Computed values

## orthorhombic Cs₂PdBi₂ (010) surface in Cmcm, 7.6 Å film
r2SCAN+D3(BJ) results
electron affinity: 1.61 eV

## orthorhombic CuCN₂ (100) surface in Cmcm, 7.4 Å film
DFT-PBEsol results
density of states within about 0.4 eV of the Fermi level: 0.445 states/eV per atom

## cubic NiBi₂ (110) surface in Pa-3, 9.2 Å film
DFT-r2SCAN results
surface energy: 0.53 J/m2

## orthorhombic Sr₂Ag (001) surface in Pnma, 11.1 Å film
vdW-DF3-opt1 results
density of states within about 0.2 eV of the Fermi level: 0.642 states/eV per atom